According to rev-vdW-DF2, AlH2F* on Al-terminated Al3Ti(110) has a nearest-neighbour distance from adsorbate Al to surface Al of 2.69 Å, a smallest bond length between Al of the adsorbate and Ti of the surface of 2.78 Å, a smallest bond length between F of the adsorbate and Al of the surface of 1.89 Å, a smallest bond length between H of the adsorbate and Al of the surface of 1.75 Å, an Al–F bond length in the adsorbate of 1.87 Å and a longest intra-adsorbate Al-H bond length of 1.82 Å.
According to rev-vdW-DF2, Al(N(CH3)2) adsorbed on Al-terminated Al3Ta(110) has a nearest-neighbour distance from adsorbate Al to surface Al of 2.49 Å, a smallest bond length between Al of the adsorbate and Ta of the surface of 2.62 Å, a smallest bond length between N of the adsorbate and Al of the surface of 2.11 Å, an Al–N bond length in the adsorbate of 1.96 Å and a C–N bond length in the adsorbate of 1.48 Å.